Simulation summary

Q: What does r2SCAN+rVV10 give for TlAg3F6 (thallium silver fluoride) (P2_1/c, monoclinic)?
A: The V/N is 14.8 Å^3/atom.

Task: estimate the r2SCAN+rVV10 result for Ca2CuGa2As3 (calcium copper gallium arsenide) (P-6m2, hexagonal).
Answer: V/N 21.6 Å^3/atom